TaNbCP (P-6m2) / PBE / minimum optical phonon frequency ω_min at the Γ point (imaginary modes negative) 114.2 1/cm
GeSiO4 (P21/c) / MACE-MPA-0 (machine-learned potential) / volume 8.9 Å³/atom
AuAgIn (R3m), (11-20) slab, thickness t = 4.7 Å / LDA (remark: doubtful: the k-mesh, or the interpolation on it, may be too coarse) / average DOS within approximately ±0.2 eV of the Fermi level 0.504 states/eV per atom
rock-salt gadolinium antimonide, neutral Sb vacancy defect, Sb-rich case, periodic cell with 32 atoms / r2SCAN (remark: doubtful: it includes the strain energy of another functional's geometry) / formation energy 3.32 eV
FeCo3, film with its surfaces parallel to the (001) planes, ~8 Å thick ({111} of the parent cubic lattice), outermost Fe replaced by Cu / PBEsol / work function Φ 5.04 eV
Zn2PBr (P3m1), two-dimensional crystal, N = 3 layers / PBEsol+D3(BJ) / valence band maximum below the vacuum level 4.16 eV
TaMoN2 (P-3m1), neutral C interstitial, pure-element reservoirs, 36-atom supercell / PBE / formation energy 4.06 eV
ordered In0.5Ga0.5S (R3m) / PBE+D3(BJ) / ΔEf -0.62 eV per atom